Simulation summary

When Mo5W (No. 12) is calculated with PBEsol, the volume is 15.4 Å³ per atom.